Computed values

## rhombohedral BaO₃Sr₃ in R3m
SCAN results
remark: doubtful: it includes the strain energy of another functional's geometry
ΔE_mix vs. P4̄3m Ba₄O₃ and P4̄3m Sr₄O₃: 9.272 meV per atom